Computed values

With MACE-MPA-0 (machine-learned potential), we obtain for Rb4Cd4O2SeS3 (P1) a V/N of 26.9 Å3/atom. With DFT-r2SCAN, we obtain for Ge2 La1 Pt1 (Cmcm, No. 63) a D(E) averaged from about 0.2 eV below to about 0.2 eV above E$_F$ of 0.340 states/eV per atom. Calculations on the (100) surface of BaMg2AgGa (I4mm) (4.7 Å film) with DFT-r2SCAN (remark: doubtful) yield a D(E) averaged from about 0.2 eV below to about 0.2 eV above E$_F$ of 0.624 states/eV per atom. Calculations on a neutral La vacancy defect ($\mathrm{Vac_{La}}$) in La2 Li1 O6 Ru1 (P2$_1$/c, No. 14) (40-atom cell) with DFT-HSE06 (remark: not the ground state; doubtful) yield a calculated largest energy gap near the Fermi level of 0.904 eV. With DFT-PBEsol, we obtain for a Ti substitutional on vanadium ($\mathrm{Ti_{V}}$) (next to 3 F and 3 O) in F5 O3 V4 (Imm2, No. 44) (1 in 12) a substitutional energy of -1.65 eV. With SOGGA, we obtain for a Pd substitutional on Cu ($\mathrm{Pd_{Cu}}$) in Cu2 Ga1 Pt5 (Pbam, No. 55) (1 in 8) a D(E) averaged from about 0.4 eV below to about 0.4 eV above E$_F$ of 0.697 states/eV per atom. Calculations on rock-salt aluminum nitride with DFT-r2SCAN yield a CBM effective mass of 0.40 m_e. With SCAN+rVV10, we obtain for neutral Ge on the Ni site ($\mathrm{Ge_{Ni}}$) (13-fold site) in dinickel germanide (Ni$_2$Ge) (P-62m, No. 189) (27-atom cell, Ge-rich) (remark: doubtful: it includes the strain energy of another functional's geometry) an E$_f$ of 0.55 eV. With DFT-PBEsol, we obtain for Ru2 W1 Zn1 (P4/mmm, No. 123) (remark: without LO-TO splitting) a top zone-centre optical mode of 221 cm^-1. With GAM, we obtain for Al2 Co3 Ni2 Ti3 (C2/m, No. 12) a calculated band gap of 0.00 eV. With SCAN+rVV10, we obtain for a Pd substitutional on W ($\mathrm{Pd_{W}}$) in tungsten digermanide (WGe$_2$) (I4/mmm, No. 139) (1 in 9) a D(E) averaged from about 0.4 eV below to about 0.4 eV above E$_F$ of 0.254 states/eV per atom. With DFT-HSE06, we obtain for Al5 Ba4 In1 Sr1 (P-6m2, No. 187) a D(E) averaged from about 0.4 eV below to about 0.4 eV above E$_F$ of 0.530 states/eV per atom. With DFT-r2SCAN, we obtain for neutral La on the Mg site ($\mathrm{La_{Mg}}$) (9-fold site) in La3 Mg4 Sc1 (P4/mmm, No. 123) (32-atom cell, from the pure elements) an E$_f$ of 0.51 eV. With HSE06+D3(BJ), we obtain for a neutral Te vacancy defect ($\mathrm{Vac_{Te}}$) (site 1 of 3) in Ga8 S1 Se4 Te3 (Pm, No. 6) (32-atom cell) a calculated largest energy gap near the Fermi level of 0.789 eV and a calculated highest occupied to lowest unoccupied eigenvalue gap of 0.789 eV. With DFT-r2SCAN, we obtain for Ni3 O4 Sr1 (Pm-3n, No. 223) a ΔH$_f$ of -1.48 eV/atom. With DFT-PBEsol, we obtain for Nd1 Sb1 Te1 (P4/nmm, No. 129) a calculated band gap of 0.00 eV. With DFT-PBEsol, we obtain for Nb3W4Mo (P4mm) a lowest zone-centre optic mode frequency (negative when imaginary) of 63.02 cm^-1. Calculations on Cd2 Rb2 S1 Se2 (C2/m, No. 12) with DFT-r2SCAN yield a ΔH$_f$ of -1.08 eV/atom. With DFT-r2SCAN, we obtain for BaNiSnGe2 (I4mm) a ΔH$_f$ of -0.43 eV/atom. Calculations on a neutral N vacancy defect ($\mathrm{Va_{N}}$) (next to 6 V) in C3 N3 V2 Zr4 (P3m1, No. 156) (36-atom cell) with DFT-r2SCAN yield a D(E) averaged from about 0.4 eV below to about 0.4 eV above E$_F$ of 0.341 states/eV per atom, a spin polarisation of the electronic states near the Fermi level of 22.37 %, a total spin moment per cell of 4.767 Bohr magnetons and a largest atomic spin magnetic moment of 1.460 Bohr magnetons. Calculations on a neutral Zn vacancy defect ($\mathrm{Vac_{Zn}}$) (site 3 of 3) in Pd4 Sr2 Zn5 (Fmmm, No. 69) (33-atom cell, from the pure elements) with DFT-HSE06 (remark: doubtful: it includes the strain energy of another functional's geometry) yield an E$_f$ of 1.17 eV. Calculations on a (11-20) slab of Al1 As2 B1 (R3m, No. 160) (7.3 Å film) with DFT-r2SCAN yield an avg. NN distance r$_{NN}$ of 2.181 Å, a distance between the top and bottom atomic planes of the slab of 6.681 Å and a minimum nearest-neighbour distance of 2.014 Å. Calculations on a Mn substitutional on Li ($\mathrm{Mn_{Li}}$) (6-fold site) in Cl1 Li4 N1 (C2/m, No. 12) (under -1.5% of biaxial strain in the (10-10) plane (on the ordered crystal's own axes), 1 in 16) with DFT-PBEsol yield a total spin moment per cell of 3.936 Bohr magnetons and a largest atomic spin magnetic moment of 3.253 Bohr magnetons. Calculations on C2 N4 Nb1 Ti5 (P3m1, No. 156) with DFT-HSE06 yield a D(E) averaged from about 0.4 eV below to about 0.4 eV above E$_F$ of 0.264 states/eV per atom. With DFT-PBEsol, we obtain for a Pb substitutional on Ge ($\mathrm{Pb_{Ge}}$) in Ge1 Hf1 Ta1 (I4/mmm, No. 139) (1 in 10) a substitutional energy of 2.23 eV. With DFT-PBEsol, we obtain for a (010) slab of Li3 Ni2 O6 Sb1 (C2/m, No. 12) (4.5 Å film) a calculated band gap of 0.00 eV. Calculations on a thin film exposing the (11-20) face of B1 Rb1 S2 (about 8 Å thick, with Na for the outermost Rb) with DFT-PBEsol yield an E$_{vac}$ − E$_{CBM}$ of 2.21 eV. With DFT-r2SCAN, we obtain for As substituting for Te in Cs2Mn3Te4 (Ibam) (1 in 16) (remark: not the ground state) a total spin moment per cell of 59 Bohr magnetons and a largest atomic spin magnetic moment of 4.575 Bohr magnetons. With DFT-PBEsol, we obtain for a Ga substitutional on Si ($\mathrm{Ga_{Si}}$) (site 1 of 2) in Ba2 Ni1 Si3 (P-62m, No. 189) (1 in 18) a substitutional energy of 0.34 eV. With DFT-HSE06, we obtain for a (010) slab of Fe1 Rh1 S4 (P2$_1$/c, No. 14) (5.5 Å film) a calculated band gap of 0.00 eV. Calculations on Cd2HgZn2S5 (Cm) with DFT-r2SCAN yield a CBM effective mass of 0.15 m_e. With DFT-PBEsol, we obtain for Al1 Cu1 Ga2 Sr1 (I-4m2, No. 119) (remark: without LO-TO splitting) a top zone-centre optical mode of 278 cm^-1.